Relaxed structures from a DFT study of interstitial O near the interface of Al2O3 on GaN(0001)

They can include metastable forms and reference structures, such as a clean host or a free molecule. Learned potentials proposed many of the starting structures, and made any amorphous part.

A periodic cell (Al52Ga75H4N75O80), relaxed in HSE06:
286
Lattice="11.4785 0 0 -0.4415 11.47 0 -0.3313 -0.3754 23.6772" pbc="T T T"
N 7.858 5.504 0.049
N 0.792 10.094 0.044
N 8.739 2.461 0.127
N 2.528 4.015 0.087
N 10.953 4.792 0.131
N 6.534 0.18 0.241
N 0.333 1.695 0.203
N 4.743 6.272 0.167
N 6.956 8.561 0.162
N 3.896 9.37 0.18
N 1.679 7.07 0.264
N 10.039 7.838 0.311
N 9.15 10.894 0.3
Ga 5.152 1.491 0.674
Ga 2.154 2.205 0.706
Ga 7.353 3.745 0.678
Ga 2.541 10.634 0.742
Ga 10.473 3.018 0.778
Ga 4.309 4.481 0.758
Ga 1.221 5.251 0.807
Ga 9.574 6.008 0.81
Ga 6.55 6.757 0.774
Ga 3.477 7.582 0.82
Ga 0.338 8.366 0.843
Ga 5.657 9.835 0.825
Ga 10.965 11.344 0.804
Ga 8.295 0.737 0.861
Ga 8.678 9.089 0.896
N 5.179 1.457 2.667
N 2.108 2.217 2.678
N 10.499 2.987 2.73
N 7.39 3.743 2.679
N 4.303 4.505 2.72
N 6.524 6.799 2.736
N 2.537 10.636 2.71
N 10.951 11.387 2.746
N 8.283 0.705 2.787
N 1.224 5.277 2.75
N 9.608 6.026 2.761
N 3.434 7.575 2.76
N 0.35 8.344 2.778
N 8.717 9.102 2.817
N 5.641 9.867 2.764
Ga 3.426 0.95 3.343
Ga 5.635 3.23 3.336
Ga 6.501 0.198 3.368
Ga 0.35 1.711 3.362
Ga 8.722 2.5 3.371
Ga 2.545 3.991 3.366
Ga 10.939 4.764 3.394
Ga 7.835 5.512 3.364
Ga 4.758 6.287 3.365
Ga 1.67 7.057 3.399
Ga 10.054 7.815 3.396
Ga 6.949 8.58 3.408
Ga 3.863 9.37 3.374
Ga 0.793 10.126 3.407
Ga 9.177 10.896 3.4
N 6.511 0.197 5.319
N 3.416 0.953 5.304
N 0.343 1.71 5.321
N 8.735 2.491 5.327
N 5.636 3.243 5.298
N 2.536 4.002 5.327
N 10.939 4.767 5.348
N 7.842 5.533 5.318
N 4.753 6.306 5.321
N 1.661 7.059 5.349
N 10.058 7.822 5.347
N 3.86 9.372 5.328
N 9.182 10.895 5.348
N 6.96 8.6 5.352
N 0.78 10.121 5.351
Ga 5.178 1.466 5.943
Ga 4.308 4.517 5.937
Ga 11.387 -0.066 5.993
Ga 8.287 0.7 5.95
Ga 2.098 2.221 5.976
Ga 10.504 2.98 5.979
Ga 7.4 3.755 5.954
Ga 1.221 5.279 5.995
Ga 9.604 6.04 5.971
Ga 6.524 6.809 5.958
Ga 3.428 7.583 5.959
Ga 0.34 8.336 5.992
Ga 8.74 9.106 5.975
Ga 5.629 9.882 5.957
Ga 2.54 10.647 5.977
N -0.078 -0.071 7.95
N 8.296 0.694 7.898
N 5.165 1.473 7.889
N 2.09 2.228 7.938
N 10.514 2.974 7.939
N 7.404 3.761 7.905
N 4.305 4.533 7.887
N 9.596 6.041 7.922
N 6.532 6.83 7.906
N 3.424 7.594 7.912
N 0.341 8.332 7.947
N 8.757 9.108 7.927
N 5.627 9.895 7.906
N 2.527 10.652 7.928
N 1.213 5.287 7.968
Ga 6.515 0.226 8.515
Ga 8.732 2.476 8.532
Ga 5.628 3.251 8.506
Ga 4.763 6.321 8.507
Ga 6.973 8.63 8.519
Ga 3.856 9.386 8.539
Ga 3.412 0.96 8.581
Ga 0.345 1.696 8.628
Ga 2.558 4.005 8.557
Ga 10.899 4.771 8.578
Ga 7.834 5.546 8.569
Ga 1.675 7.083 8.588
Ga 10.059 7.806 8.59
Ga 0.782 10.105 8.612
Ga 9.188 10.9 8.567
N 6.505 0.279 10.447
N 5.621 3.265 10.438
N 4.777 6.343 10.441
N 3.386 0.969 10.539
N 8.733 2.485 10.466
N 2.585 4.015 10.525
N 10.868 4.772 10.541
N 7.798 5.552 10.536
N 10.06 7.774 10.544
N 6.978 8.684 10.46
N 3.848 9.41 10.487
N 9.21 10.907 10.512
N 0.343 1.673 10.629
N 1.707 7.076 10.575
N 0.791 10.049 10.574
Ga 1.209 5.269 11.03
Ga 5.633 9.976 11.01
Ga 5.162 1.513 11.127
Ga 10.463 2.963 11.132
Ga 7.381 3.734 11.065
Ga 4.372 4.569 11.067
Ga 6.51 6.895 11.1
Ga 3.498 7.625 11.108
Ga 8.767 9.133 11.092
Ga 8.282 0.701 11.153
Ga 2.109 2.257 11.23
Ga 2.521 10.653 11.199
Ga -0.08 -0.16 11.273
Ga 9.531 6.037 11.279
Ga 0.329 8.267 11.263
H 8.317 0.658 12.693
O 0.991 5.159 12.833
O 5.356 10.18 12.828
O 7.293 3.335 12.881
O 4.799 4.716 12.926
O 6.567 7.426 12.886
O 4.017 7.573 12.917
O 9.038 8.994 12.926
O 4.919 1.718 12.957
O 1.828 2.569 13.086
O 10.364 3.028 13.06
O 9 6.125 13.127
O -0.28 10.795 13.073
O 2.535 10.915 13.071
O 0.193 7.937 13.16
Al 8.158 7.675 13.695
Al 5.333 8.625 13.721
Al 5.591 3.201 13.762
Al 0.446 3.706 13.765
Al 8.712 2.897 13.882
Al 4.124 6.076 13.863
Al 4.166 11.151 13.865
Al 10.571 9.292 14.019
Al 0.823 6.501 14.063
Al 1.122 11.208 14.291
Al 2.714 2.471 14.639
O 2.511 6.121 14.597
O 8.642 1.335 14.764
O -0.334 5.177 14.774
Al 9.332 5.725 14.916
O 6.86 8.602 14.905
O 4.277 9.523 14.917
O 4.122 3.497 15.017
O 5.538 0.503 15.101
O 9.499 7.608 15.078
O 0.386 0.848 15.156
O 3.02 0.799 15.208
O 8.945 4.015 15.184
O 0.679 9.73 15.192
O 9.411 10.244 15.209
O 6.641 2.975 15.257
Al 10.123 0.501 15.374
O 1.238 3.238 15.424
O 4.831 6.605 15.417
Al 7.039 1.186 15.648
O 7.504 5.935 15.72
O 0.561 7.248 15.86
Al 7.939 9.618 15.963
Al 6.45 7.293 16.186
Al 7.467 4.21 16.321
Al 2.979 6.499 16.273
Al 4.506 0.866 16.546
Al -0.068 4.88 16.514
Al 4.097 9.237 16.617
O 7.264 11.09 16.588
Al 0.578 1.929 16.673
Al 4.419 3.915 16.74
O 1.118 6.223 16.723
Al 0.976 8.944 16.739
O 2.691 8.19 16.781
O 10.296 1.403 16.871
O 9.907 5.81 16.933
Al 9.61 7.579 16.988
O 7.962 8.254 17.099
O 6.177 1.457 17.263
O 3.825 2.359 17.333
O 5.967 4.478 17.424
O 3.31 5.166 17.415
O 5.337 8.138 17.378
O 10.76 8.856 17.422
O 3.98 10.782 17.484
O -0.048 3.498 17.575
O 8.557 3.836 17.777
Al 7.167 0.365 18.115
O 1.502 1.342 18.085
Al 9.588 2.459 18.067
O 1.529 9.782 18.405
Al 9.104 5.349 18.707
O 8.507 1.193 18.799
Al 3.337 2.333 19.032
O 9.687 7.155 18.989
Al 1.547 -0.074 19.148
Al 5.055 7.71 19.081
Al 10.295 9.323 19.073
Al 5.903 4.652 19.241
Al 2.921 5.327 19.327
O 5.916 10.786 19.274
O -0.624 11.019 19.297
Al 0.314 3.454 19.44
O 2.133 3.67 19.35
O 4.646 6.033 19.418
O 1.629 6.635 19.406
O 8.696 10.109 19.37
Al 4.098 10.653 19.381
O 10.579 2.175 19.55
O 10.712 4.932 19.521
O 3.727 8.825 19.459
O 3.387 0.593 19.602
Al 1.912 8.442 19.622
Al 9.874 0.49 19.706
O 4.821 3.279 19.707
O 7.56 5.192 19.723
Al -0.221 6.659 19.847
Al 7.127 9.676 19.88
O 6.489 8.096 19.957
O 0.079 8.494 20.082
O 1.583 -0.312 21.118
O 0.546 3.618 21.342
O 3.04 5.146 21.286
O 3.969 10.626 21.337
O 9.322 0.622 21.435
O 6.733 2.094 21.371
O 3.395 2.284 21.539
O 5.807 4.787 21.529
O 2.017 8.625 21.459
Al 5.245 2.948 21.578
O 8.963 3.852 21.607
O 10.777 6.327 21.587
O 7.248 9.752 21.648
Al 3.145 0.45 21.672
Al 7.61 5.134 21.657
O 8.017 6.925 21.742
O 4.823 7.647 21.753
O 10.029 9.263 21.776
Al 0.467 9.583 21.766
Al 8.349 2.132 21.917
Al 2.245 3.655 21.875
Al 10.607 4.522 21.918
Al 6.624 8.07 21.902
Al 4.47 5.903 21.978
Al 3.641 8.999 21.994
Al 9.621 7.533 22.165
Al 8.765 10.472 22.16
H 6.24 -0.225 22.899
H -0.023 1.302 22.861
H 1.341 6.726 22.924
N 3.084 0.521 23.653
N 5.254 2.875 23.658

A periodic cell (Al52Ga75H4N75O80, charge -1, net moment 1 μB), relaxed in HSE06:
286
Lattice="11.4785 0 0 -0.4415 11.47 0 -0.3313 -0.3754 23.6772" pbc="T T T"
N 7.86 5.501 0.049
N 0.791 10.092 0.036
N 8.739 2.459 0.12
N 2.527 4.006 0.094
N 10.954 4.789 0.113
N 6.537 0.179 0.238
N 0.335 1.692 0.197
N 4.748 6.269 0.157
N 6.962 8.558 0.157
N 3.902 9.371 0.176
N 1.683 7.068 0.254
N 10.044 7.834 0.294
N 9.151 10.889 0.29
Ga 5.154 1.488 0.673
Ga 2.157 2.196 0.706
Ga 7.354 3.741 0.672
Ga 2.542 10.63 0.734
Ga 10.475 3.018 0.765
Ga 4.311 4.48 0.75
Ga 1.22 5.249 0.795
Ga 9.58 6.006 0.795
Ga 6.551 6.754 0.765
Ga 3.484 7.58 0.806
Ga 0.341 8.364 0.829
Ga 5.664 9.832 0.819
Ga 10.964 11.34 0.793
Ga 8.299 0.735 0.852
Ga 8.684 9.084 0.884
N 5.184 1.455 2.667
N 2.114 2.214 2.678
N 10.504 2.986 2.72
N 7.396 3.74 2.677
N 4.308 4.505 2.715
N 1.228 5.277 2.741
N 6.53 6.799 2.73
N 3.439 7.576 2.749
N 2.542 10.635 2.706
N 10.955 11.388 2.74
N 8.289 0.704 2.781
N 9.615 6.026 2.75
N 0.356 8.344 2.767
N 8.725 9.101 2.809
N 5.648 9.867 2.76
Ga 3.432 0.948 3.343
Ga 5.64 3.23 3.333
Ga 6.507 0.198 3.365
Ga 0.355 1.711 3.359
Ga 8.729 2.498 3.367
Ga 2.55 3.991 3.359
Ga 10.944 4.763 3.385
Ga 7.842 5.512 3.355
Ga 4.763 6.287 3.357
Ga 1.676 7.057 3.389
Ga 10.061 7.814 3.386
Ga 6.956 8.581 3.4
Ga 3.869 9.37 3.367
Ga 0.798 10.126 3.4
Ga 9.182 10.896 3.395
N 6.519 0.2 5.316
N 3.426 0.956 5.304
N 0.353 1.713 5.318
N 8.745 2.489 5.323
N 5.644 3.244 5.295
N 2.543 4.003 5.318
N 10.948 4.767 5.339
N 7.853 5.535 5.308
N 4.761 6.308 5.312
N 1.669 7.061 5.339
N 10.068 7.824 5.336
N 6.969 8.605 5.343
N 3.868 9.375 5.321
N 0.789 10.126 5.345
N 9.19 10.9 5.344
Ga 7.41 3.757 5.947
Ga 4.315 4.52 5.931
Ga 6.534 6.812 5.948
Ga -0.082 -0.062 5.992
Ga 8.292 0.701 5.956
Ga 5.188 1.466 5.95
Ga 2.108 2.225 5.978
Ga 10.513 2.983 5.98
Ga 1.23 5.28 5.99
Ga 9.616 6.041 5.964
Ga 3.436 7.587 5.955
Ga 0.35 8.34 5.985
Ga 8.75 9.109 5.968
Ga 5.636 9.886 5.957
Ga 2.55 10.65 5.977
N -0.065 -0.063 7.947
N 8.298 0.696 7.906
N 5.178 1.475 7.897
N 2.104 2.236 7.939
N 10.526 2.98 7.938
N 7.419 3.764 7.892
N 4.313 4.538 7.876
N 9.615 6.043 7.911
N 6.547 6.835 7.89
N 3.433 7.6 7.902
N 0.354 8.34 7.935
N 8.771 9.114 7.915
N 5.635 9.902 7.902
N 2.542 10.659 7.926
N 1.224 5.289 7.957
Ga 6.518 0.223 8.548
Ga 8.743 2.48 8.535
Ga 5.641 3.262 8.5
Ga 4.775 6.326 8.496
Ga 6.985 8.639 8.51
Ga 3.867 9.39 8.548
Ga 3.423 0.966 8.594
Ga 0.36 1.705 8.634
Ga 2.57 4.015 8.568
Ga 10.916 4.777 8.586
Ga 7.851 5.551 8.555
Ga 1.683 7.084 8.582
Ga 10.073 7.811 8.581
Ga 0.798 10.111 8.612
Ga 9.2 10.906 8.564
N 5.642 3.288 10.419
N 4.796 6.352 10.417
N 7.001 8.694 10.437
N 6.499 0.266 10.491
N 3.396 0.979 10.549
N 8.747 2.488 10.468
N 2.597 4.033 10.534
N 7.825 5.558 10.51
N 10.079 7.779 10.527
N 3.857 9.41 10.49
N 9.227 10.919 10.505
N 0.362 1.689 10.63
N 10.89 4.779 10.551
N 1.708 7.077 10.553
N 0.812 10.06 10.569
Ga 10.478 2.972 11.147
Ga 7.398 3.75 11.057
Ga 4.391 4.587 11.079
Ga 1.223 5.285 11.068
Ga 6.532 6.897 11.074
Ga 3.498 7.614 11.101
Ga 8.788 9.139 11.078
Ga 5.644 9.942 11.061
Ga 8.291 0.702 11.154
Ga 5.168 1.548 11.152
Ga 2.543 10.661 11.215
Ga -0.059 -0.144 11.263
Ga 2.129 2.277 11.252
Ga 9.546 6.045 11.278
Ga 0.345 8.276 11.256
H 8.337 0.663 12.693
O 6.631 7.422 12.828
O 4.882 1.926 12.915
O 7.326 3.402 12.878
O 4.785 4.771 12.922
O 1.02 5.21 12.883
O 3.904 7.499 12.894
O 9.108 9.016 12.901
O 5.353 9.984 12.878
O 1.827 2.606 13.098
O 10.376 3.059 13.067
O 9.03 6.136 13.114
O 0.227 7.978 13.144
O -0.229 10.838 13.057
O 2.579 10.914 13.101
Al 5.604 3.302 13.748
Al 8.194 7.717 13.667
Al 0.451 3.744 13.811
Al 5.323 8.366 13.82
Al 8.72 2.91 13.882
Al 4.051 6.057 13.933
Al 4.188 10.86 13.923
Al 10.638 9.337 14
Al 0.81 6.548 14.129
Al 1.581 -0.173 14.304
Al 2.739 2.53 14.643
O 8.626 1.336 14.742
O -0.348 5.196 14.823
O 2.496 6.072 14.777
Al 9.288 5.728 14.915
O 6.962 8.641 14.859
O 5.477 0.464 15.02
O 4.119 3.607 15.026
O 5.129 6.87 15.039
O 4.231 9.402 14.973
O 0.34 0.912 15.111
O 9.475 7.59 15.081
O 6.636 2.968 15.235
O 8.962 3.997 15.207
O 0.709 9.834 15.213
O 9.452 10.249 15.182
O 2.949 0.865 15.261
Al 10.103 0.506 15.365
O 1.252 3.25 15.449
Al 6.989 1.161 15.582
O 7.504 5.899 15.722
O 0.571 7.419 15.734
Al 7.985 9.627 15.938
Al 6.52 7.326 16.131
Al 7.459 4.189 16.332
Al 4.458 0.843 16.503
Al 2.39 6.437 16.502
O 7.264 11.09 16.536
Al -0.218 4.867 16.577
Al 0.559 1.921 16.657
Al 0.929 8.958 16.73
Al 4.051 9.128 16.669
Al 4.376 3.96 16.758
O 10.286 1.304 16.906
O 2.618 8.142 16.938
O 9.766 5.801 16.957
Al 9.614 7.582 16.977
O 7.969 8.275 17.098
O 6.131 1.411 17.199
O 0.884 5.991 17.247
O 3.813 2.372 17.306
O 5.946 4.475 17.422
O 3.324 5.23 17.449
O 5.338 8.051 17.357
O 10.73 8.884 17.428
O 3.955 10.742 17.449
O -0.185 3.419 17.562
O 8.518 3.795 17.799
Al 7.152 0.354 18.063
O 1.485 1.37 18.108
Al 9.59 2.434 18.054
O 1.521 9.815 18.435
Al 9.079 5.344 18.707
O 8.474 1.176 18.787
Al 3.293 2.323 18.988
O 9.703 7.162 19.009
Al 5.062 7.677 19.066
Al 10.278 9.299 19.093
Al 1.521 -0.064 19.167
Al 5.893 4.635 19.235
O 5.902 10.781 19.234
O 2.106 3.67 19.332
Al 4.083 10.651 19.343
O -0.642 11.005 19.328
Al 0.289 3.423 19.426
Al 2.922 5.318 19.357
O 8.68 10.101 19.379
O 10.694 4.908 19.532
O 4.655 6.016 19.479
O 1.688 6.648 19.539
O 3.749 8.821 19.451
O 3.383 0.597 19.591
O 10.546 2.153 19.573
Al 1.927 8.456 19.619
Al 9.842 0.472 19.695
O 4.795 3.271 19.699
O 7.544 5.192 19.726
Al -0.188 6.642 19.82
Al 7.103 9.68 19.869
O 6.485 8.092 19.951
O 0.09 8.491 20.084
O 1.574 -0.286 21.13
O 0.543 3.591 21.34
O 3.05 5.104 21.308
O 3.977 10.634 21.326
O 9.297 0.612 21.431
O 6.72 2.084 21.372
O 5.811 4.765 21.543
O 2.028 8.666 21.459
O 3.394 2.273 21.556
Al 5.23 2.94 21.566
O 8.953 3.846 21.605
O 10.788 6.319 21.575
O 7.228 9.753 21.642
Al 3.151 0.448 21.664
Al 7.606 5.126 21.653
O 8.017 6.919 21.74
Al 0.467 9.59 21.748
O 4.825 7.646 21.761
O 10.022 9.259 21.765
Al 8.339 2.125 21.905
Al 2.237 3.632 21.883
Al 10.605 4.516 21.886
Al 6.625 8.065 21.891
Al 4.476 5.894 21.957
Al 3.654 9.009 21.986
Al 9.63 7.523 22.141
Al 8.753 10.463 22.147
H 6.24 -0.224 22.896
H -0.014 1.299 22.855
H 1.342 6.721 22.913
N 3.088 0.516 23.655
N 5.254 2.87 23.662

A periodic cell (Al52Ga75H4N75O80, charge -1, net moment 1 μB), relaxed in HSE06:
286
Lattice="11.4785 0 0 -0.4415 11.47 0 -0.3313 -0.3754 23.6772" pbc="T T T"
N 7.86 5.502 0.049
N 0.789 10.094 0.041
N 8.736 2.459 0.118
N 2.522 4.002 0.095
N 10.952 4.79 0.117
N 6.536 0.18 0.238
N 0.333 1.692 0.197
N 4.749 6.269 0.161
N 6.963 8.56 0.154
N 3.904 9.372 0.178
N 1.683 7.067 0.252
N 10.046 7.836 0.285
N 9.15 10.892 0.282
Ga 5.153 1.488 0.677
Ga 2.155 2.193 0.71
Ga 7.352 3.742 0.673
Ga 4.309 4.477 0.749
Ga 2.543 10.629 0.738
Ga 10.473 3.016 0.764
Ga 1.219 5.247 0.794
Ga 9.579 6.009 0.793
Ga 6.552 6.756 0.765
Ga 3.483 7.581 0.803
Ga 0.341 8.363 0.827
Ga 5.665 9.834 0.819
Ga 10.961 11.342 0.793
Ga 8.297 0.735 0.851
Ga 8.686 9.085 0.878
N 5.183 1.453 2.671
N 2.111 2.211 2.68
N 10.501 2.982 2.719
N 7.395 3.737 2.677
N 4.306 4.501 2.714
N 1.227 5.274 2.74
N 9.613 6.025 2.748
N 6.529 6.798 2.728
N 3.438 7.575 2.747
N 2.539 10.634 2.708
N 10.952 11.387 2.739
N 8.287 0.703 2.779
N 0.353 8.343 2.765
N 8.723 9.101 2.804
N 5.647 9.867 2.759
Ga 3.431 0.947 3.346
Ga 5.639 3.227 3.333
Ga 6.507 0.197 3.368
Ga 0.352 1.709 3.361
Ga 8.728 2.495 3.371
Ga 2.548 3.987 3.358
Ga 10.942 4.759 3.381
Ga 7.84 5.51 3.352
Ga 4.761 6.284 3.351
Ga 1.673 7.055 3.384
Ga 10.058 7.813 3.383
Ga 6.954 8.58 3.397
Ga 3.868 9.369 3.364
Ga 0.795 10.125 3.398
Ga 9.179 10.896 3.394
N 6.519 0.198 5.319
N 3.424 0.954 5.308
N 0.349 1.71 5.321
N 8.745 2.483 5.329
N 5.643 3.239 5.295
N 2.54 3.996 5.316
N 10.944 4.758 5.333
N 7.849 5.529 5.303
N 4.759 6.302 5.304
N 1.665 7.057 5.332
N 10.062 7.821 5.334
N 6.963 8.602 5.339
N 3.866 9.374 5.316
N 0.785 10.125 5.343
N 9.186 10.899 5.342
Ga 7.409 3.751 5.948
Ga 4.312 4.514 5.927
Ga 6.531 6.807 5.942
Ga 3.435 7.584 5.94
Ga 11.391 -0.065 5.993
Ga 8.29 0.696 5.967
Ga 5.187 1.463 5.953
Ga 2.104 2.219 5.985
Ga 10.513 2.978 5.989
Ga 1.225 5.273 5.98
Ga 9.613 6.032 5.954
Ga 0.346 8.338 5.977
Ga 8.743 9.11 5.961
Ga 5.632 9.885 5.956
Ga 2.547 10.647 5.976
N -0.074 -0.066 7.949
N 8.297 0.688 7.922
N 5.178 1.471 7.9
N 2.095 2.227 7.948
N 7.419 3.756 7.894
N 4.308 4.53 7.87
N 1.218 5.278 7.941
N 9.612 6.027 7.897
N 6.543 6.828 7.883
N 3.433 7.597 7.882
N 0.348 8.338 7.926
N 8.758 9.119 7.905
N 5.628 9.901 7.902
N 2.539 10.657 7.924
N 10.528 2.972 7.953
Ga 8.743 2.475 8.546
Ga 5.638 3.259 8.502
Ga 7.849 5.544 8.549
Ga 4.767 6.32 8.483
Ga 1.685 7.071 8.548
Ga 10.053 7.803 8.544
Ga 6.975 8.632 8.501
Ga 3.861 9.381 8.543
Ga 6.513 0.219 8.559
Ga 3.423 0.964 8.597
Ga 2.563 4.01 8.565
Ga 10.918 4.774 8.593
Ga 0.793 10.114 8.601
Ga 9.201 10.898 8.584
Ga 0.355 1.689 8.659
N 5.643 3.289 10.42
N 4.779 6.346 10.4
N 6.983 8.68 10.427
N 6.492 0.261 10.508
N 8.753 2.481 10.481
N 2.588 4.029 10.526
N 7.823 5.554 10.501
N 1.71 7.062 10.5
N 10.04 7.772 10.471
N 3.848 9.395 10.485
N 9.234 10.901 10.538
N 3.398 0.978 10.553
N 10.895 4.779 10.566
N 0.813 10.062 10.559
N 0.355 1.653 10.67
Ga 6.512 6.879 11.049
Ga 7.402 3.749 11.054
Ga 4.38 4.584 11.075
Ga 1.228 5.293 11.08
Ga 3.481 7.598 11.1
Ga 0.326 8.258 11.13
Ga 8.765 9.114 11.067
Ga 5.634 9.927 11.055
Ga 8.292 0.694 11.165
Ga 5.162 1.558 11.171
Ga 10.488 2.968 11.16
Ga 2.548 10.655 11.205
Ga 2.127 2.277 11.252
Ga 9.542 6.052 11.279
Ga -0.492 11.268 11.343
H 8.336 0.663 12.704
O 6.555 7.369 12.812
O 4.862 2.005 12.92
O 7.344 3.422 12.883
O 4.76 4.799 12.908
O 1.103 5.263 12.911
O 3.818 7.454 12.909
O 0.094 7.857 12.918
O 9.019 8.959 12.896
O 5.337 9.925 12.869
O 1.828 2.656 13.082
O 10.399 3.115 13.081
O 8.986 6.116 13.113
O 2.607 10.934 13.087
O -0.16 10.656 13.164
Al 5.625 3.364 13.73
Al 8.099 7.659 13.655
Al 0.468 3.828 13.817
Al 5.266 8.304 13.811
Al 8.746 2.927 13.882
Al 4.198 10.802 13.925
Al 3.957 6.012 13.983
Al 10.543 9.068 14.003
Al 0.805 6.695 14.095
Al 1.648 -0.131 14.303
Al 2.763 2.621 14.606
O 8.649 1.341 14.73
O -0.333 5.351 14.845
O 6.932 8.603 14.848
Al 9.278 5.743 14.922
O 2.399 6.208 14.876
O 5.492 0.433 14.984
O 4.09 3.768 15.026
O 5.084 6.829 15.042
O 4.226 9.354 14.968
O 0.366 0.902 15.087
O 9.44 7.597 15.075
O 2.999 0.988 15.223
O 6.615 2.978 15.232
O 8.978 4.008 15.21
O 0.403 8.25 15.224
O 9.501 10.202 15.194
Al 10.13 0.474 15.347
O 1.251 3.297 15.424
Al 6.996 1.152 15.547
O 1.413 10.153 15.602
O 7.476 5.9 15.688
Al 7.988 9.596 15.903
Al 6.472 7.311 16.128
Al 7.458 4.196 16.326
Al 4.46 0.846 16.466
O 7.284 11.076 16.492
Al 0.577 1.952 16.627
Al -0.212 4.965 16.615
Al 2.363 6.391 16.631
Al 3.972 9.118 16.658
Al 4.389 3.979 16.773
Al 0.953 9.008 16.84
O 10.316 1.318 16.871
O 9.702 5.81 16.959
O 2.563 8.097 16.999
Al 9.576 7.589 17.054
O 7.935 8.275 17.099
O 6.141 1.39 17.162
O 0.769 6.204 17.212
O 3.842 2.384 17.29
O 5.286 8.04 17.347
O 5.95 4.504 17.432
O 3.938 10.743 17.432
O -0.166 3.457 17.537
O 3.292 5.184 17.51
O 10.733 8.887 17.455
O 8.506 3.783 17.793
Al 7.161 0.33 18.022
Al 9.597 2.433 18.018
O 1.503 1.388 18.096
O 1.534 9.819 18.511
O 8.484 1.16 18.741
Al 9.061 5.328 18.71
Al 3.273 2.317 18.954
O 9.685 7.164 19.006
Al 5.056 7.68 19.065
Al 10.289 9.316 19.126
Al 1.53 -0.043 19.184
O 5.902 10.777 19.208
Al 5.887 4.639 19.251
Al 4.076 10.653 19.326
O -0.636 11.022 19.334
Al 0.281 3.431 19.415
O 2.098 3.655 19.362
Al 2.931 5.294 19.413
O 8.685 10.104 19.386
O 10.541 2.16 19.543
O 10.684 4.909 19.513
O 4.654 6.021 19.496
O 3.752 8.822 19.469
O 3.38 0.605 19.589
O 1.703 6.629 19.574
Al 9.837 0.482 19.684
O 4.776 3.282 19.696
O 7.541 5.187 19.732
Al 1.936 8.437 19.654
Al -0.182 6.633 19.79
O 6.485 8.093 19.943
Al 7.101 9.683 19.86
O 0.091 8.473 20.093
O 1.573 -0.273 21.146
O 0.531 3.59 21.341
O 3.057 5.09 21.329
O 3.98 10.642 21.325
O 9.29 0.621 21.42
O 6.715 2.089 21.364
O 5.812 4.763 21.543
O 2.028 8.671 21.48
O 3.4 2.268 21.575
Al 5.221 2.938 21.564
O 8.952 3.847 21.606
O 10.782 6.312 21.558
O 7.225 9.758 21.634
Al 3.156 0.45 21.674
Al 7.606 5.127 21.658
O 8.017 6.921 21.736
O 4.828 7.648 21.765
O 10.023 9.267 21.755
Al 0.471 9.598 21.76
Al 8.333 2.129 21.904
Al 2.228 3.617 21.883
Al 10.602 4.518 21.893
Al 6.626 8.068 21.887
Al 4.482 5.896 21.964
Al 3.662 9.017 21.987
Al 9.635 7.523 22.129
Al 8.75 10.47 22.138
H 6.236 -0.222 22.895
H -0.012 1.299 22.855
H 1.341 6.719 22.911
N 3.088 0.514 23.663
N 5.255 2.869 23.665
